| Compound | Case | Theory | Remark | Result |
|---|---|---|---|---|
| w-GaN:B with B at 4.17% of cation sites | film orientation (0001), biaxial strain -3%, one Ga46B2N48 SQS, switching path: uniform, via layered hexagonal | HSE06 on r²SCAN+rVV10 geometries | not checked against measurements | switching barrier 615.9 meV per formula unit |
| Pca21-phase Hf0.5Zr0.5O2 doped with 6.25% Y and 6.25% Sc (cation-site basis) and containing 3.12% compensating O vacancies (O-site basis) | stress-free, one Hf14Zr14Y2Sc2O62 SQS, most favourable unconstrained ferroelectric reversal path identified in a cell of 32 f.u. | DFT-r2SCAN | not checked against measurements; the polar phase is strongly distorted; its saddle is one of uniform reversal | switching barrier 18.3 meV per formula unit |
| polar Pca2₁ orthorhombic HfO2 | (101)-oriented film under +2% epitaxial (biaxial) strain, coherent switching by the shift-across (SA) path through Pbcm | DFT-PBEsol | not checked against measurements | switching barrier 199.2 meV per formula unit; spontaneous polarization (half the charge switched along c) 70.4 μC/cm² |
| Gd-doped polar orthorhombic ZrO2 (Pca2₁) with Gd on 6.25% of cation sites and charge-compensating vacancies on 1.56% of O sites | (111) film, -1% biaxial strain, Zr30Gd2O63 SQS cell, homogeneous polarization switching with polar and spacer layers interchanged | DFT-PBEsol | not checked against measurements | switching barrier 21.4 meV per formula unit; energy of the reversed state relative to the start, with the dopants left in place 10.1 meV per formula unit; spontaneous polarization (half the charge switched along c) 50.1 μC/cm² |